Simulation summary

Calculations on one Mo atom coadsorbed with 0.25 monolayer of S on Co(0001) with RPBE (remark: the added element's arrangement is assumed) yield a saddle-point height over the outermost atom of the clean surface, lowest-energy hopping path of 0.12 Å and a magnitude of the adatom's Hirshfeld spin moment at the transition state of the lowest-barrier hop of 0.62 μB.